MoO2(acac)2 adsorbed on Mo(110) precovered with 3.4 C2H5 per nm², 1.75 nm² cell, acac: acetylacetonate by rev-vdW-DF2 -> shortest bond from adsorbate Mo to surface Mo 2.73 Å, minimum adsorbate–surface C–Mo distance 2.34 Å, minimum adsorbate–surface H–Mo distance 2.09 Å, minimum adsorbate–surface O–Mo distance 2.03 Å, d_max(C-C) within the adsorbate 1.53 Å, d_max(Mo-O) within the adsorbate 2.33 Å